(20-1) Hf<sub>5</sub>S<sub>8</sub> surface (C2/m), outermost layer Hf, subsurface 4 S; r2SCAN; work function Φ: 2.78 eV
(110) Nb<sub>4</sub>FeP surface (P4/mcc), outermost layer 1.5 Nb (out of 2 Nb), subsurface Nb; r2SCAN; work function Φ: 3.59 eV
(10-10) HgSnSe surface (P3m1), outermost layer Se, subsurface Sn; r²SCAN+rVV10; work function Φ: 5.06 eV
Sr3YMg4 (P4/mmm), (101) surface, ending in Sr over Sr; r2SCAN; work function Φ: 2.76 eV
(10-10) ScIr<sub>3</sub>B<sub>2</sub> surface (P6/mmm), outermost layer ScIr, subsurface B; r2SCAN; work function Φ: 4.98 eV
(110) ZnMn<sub>2</sub>S<sub>4</sub> surface (Fd-3m), outermost layer ZnMnS<sub>2</sub>, subsurface S; r2SCAN; work function Φ: 5.41 eV
Sr2CuZnO2Se2 (P3m1), (10-10) surface, ending in ZnO (out of CuZnO2) over SrSe; r2SCAN; work function Φ: 4.55 eV
(01-12) NiFe(PO<sub>4</sub>)<sub>2</sub> surface (R3), outermost layer 2 Ni, subsurface 2 O; r2SCAN; work function Φ: 6.87 eV
(100) SrMg<sub>4</sub>Au surface (Pmma), outermost layer Mg, subsurface Mg and Mg; r2SCAN; work function Φ: 3.49 eV
(110) Fe<sub>15</sub>Ge surface (Cmmm), outermost layer Fe<sub>3</sub>Ge, subsurface 4 Fe; r2SCAN; work function Φ: 4.24 eV
(10-11) SnNbSe<sub>2</sub> surface (P6<sub>3</sub>/mmc), outermost layer Se, subsurface Se and Nb; r2SCAN; work function Φ: 4.61 eV
(001) Ba<sub>2</sub>PdGa<sub>10</sub> surface (I4/mmm), outermost layer Ba, subsurface Ga; r2SCAN; work function Φ: 2.07 eV
tetragonal Ba2YCu3O6 (P4/mmm), (103) surface, ending in O over O and O; r2SCAN; work function Φ: 4.26 eV
(111) TiFeIrIn surface (F-43m), outermost layer Fe, subsurface In; r2SCAN; work function Φ: 3.74 eV
(011) Mg<sub>5</sub>ZrPd<sub>6</sub> surface (Immm), outermost layer Pd, subsurface Mg, Pd, Mg, Pd and Zr; r2SCAN; work function Φ: 4.00 eV
(100) Sc<sub>2</sub>AuGa<sub>2</sub> surface (P4/mbm), outermost layer Sc, subsurface Ga; r2SCAN; work function Φ: 3.71 eV
Sc4Te3Se (Cmmm), (110) surface, ending in half a plane of Te over Sc; r2SCAN; work function Φ: 4.52 eV
(11-20) Sc<sub>4</sub>PtZn<sub>2</sub>Ga surface (R-3m), outermost layer Sc<sub>4</sub>PtZn<sub>2</sub>Ga, subsurface Sc<sub>4</sub>PtZn<sub>2</sub>Ga; r2SCAN; work function Φ: 3.90 eV
SrAg2Sn2 (I4/mmm), (101) surface, ending in Ag over Sn; r2SCAN; work function Φ: 4.65 eV
(01-12) ternary skutterudite Rh<sub>2</sub>Ge<sub>3</sub>Se<sub>3</sub> surface (R-3), outermost layer Se, subsurface 2 Ge; r2SCAN; work function Φ: 4.91 eV
Cu2Sb-type MnAlGe (P4/nmm), (100) surface, ending in MnAlGe over MnAlGe; r2SCAN; work function Φ: 4.60 eV
(110) Eu<sub>3</sub>Al<sub>2</sub>As<sub>4</sub> surface (C2/c), outermost layer Eu, subsurface As; r²SCAN+rVV10; work function Φ: 2.49 eV
Sc4Ru3Al (R-3m), (0001) surface, ending in half a plane of Al over Sc; r2SCAN; work function Φ: 3.70 eV
(110) Mg<sub>3</sub>GeN surface (Pm-3m), outermost layer half a layer of Mg, subsurface MgGeN; r2SCAN; work function Φ: 3.24 eV